Computed values

Crystal, System, Method, pre-kick H-Si surface-attachment bond length [Å], QTAIM charge of the kicked H atom prior to the kick [e]
fully H-terminated Si(110) surface dosed with a further 3.2 H atoms per nm², "recoil ejection of H from the surface, hydrogen at the very top of the slab, attached through 1 H–Si bond, recoiling perpendicularly outward, 0 K, 1.25 nm² cell", DFT-r2SCAN, 1.49, -0.62